When NaLa(CO3)2 [Pmc21] is calculated with r2SCAN+rVV10, the enthalpy of formation is -2.36 eV/atom.

We ran DFT-r2SCAN on MgHgTe2 [R3m] and found that its enthalpy of formation is -0.62 eV/atom.

When Zr7N8 [P-1] is calculated with DFT-r2SCAN, the enthalpy of formation is -1.89 eV/atom.

We ran DFT-HSE06 on Cr2SiO4 [Fddd] and found that its enthalpy of formation is -2.35 eV/atom.

We ran DFT-r2SCAN on SrIn2O4 [P21/c] and found that its enthalpy of formation is -2.11 eV/atom.

When LuCu6O8I [Fm-3m] is calculated with r2SCAN+U, the enthalpy of formation is -1.23 eV/atom.

When CaCe2N3 [C2/m] is calculated with DFT-r2SCAN, the enthalpy of formation is -1.57 eV/atom.

When Ti3ZnN [Cmcm] is calculated with r2SCAN+rVV10, the enthalpy of formation is -1.04 eV/atom.

When AgZnInSe3 [C2221] is calculated with r2SCAN+rVV10, the enthalpy of formation is -0.59 eV/atom.

We ran HSE06+D3 on AgSbS2 [Pnma] and found that its enthalpy of formation is -0.24 eV/atom. Experiment gives AgSbS2 (phase not stated) a formation enthalpy of -103 kJ/mol (298 K, EMF).

We ran r2SCAN+rVV10 on AgZnGaS3 [P21] and found that its enthalpy of formation is -0.73 eV/atom.

We ran r2SCAN+rVV10 on La3ZnO [Cmcm] and found that its enthalpy of formation is -1.35 eV/atom.